Computed values

| Crystal | Symmetry | Case | Method | Remark | Result | measured |
|---|---|---|---|---|---|---|
| magnetite (Fe3O4) | Fd-3m | - | DFT-PBE | doubtful: it includes the strain energy of another functional's geometry | formation enthalpy -1.4 eV/atom | formation enthalpy -1113 kJ/mol |
| ordered W₀.₂₅Mo₀.₇₅SeTe | P3m1 | - | PET-OMat-S (machine-learned potential) | doubtful: it includes the strain energy of another functional's geometry | formation enthalpy -0.4 eV/atom | - |
| Sc₂Ni₂SnTe | R3m | - | DFT-PBEsol | - | a-axis length 4.281 angstrom; c-axis lattice parameter 20.96 angstrom; theoretical density 6.792 g/cm3; mean nearest-neighbor separation 2.583 angstrom; shortest bond length from Ni to its first coordination sphere 2.536 angstrom; maximum first-shell Ni–neighbour separation r_max 2.682 angstrom | - |
| BiSbTe₃ | - | sheet | DFT-HSE06 | - | theoretical band gap Eg 1.2 eV | - |